Compound; Functional; Remark; Complex binding energy (neutral pair from neutral constituents, positive means attraction) [eV]
adjacent in-plane (Cl_S)2 pair in free-standing monolayer 2H-MoS2; HSE06; not checked against measurements; 0.36
vanadium on Mo's site beside O on Te's site in free-standing monolayer 2H-MoTe2; rev-vdW-DF2; not checked against measurements; 0.23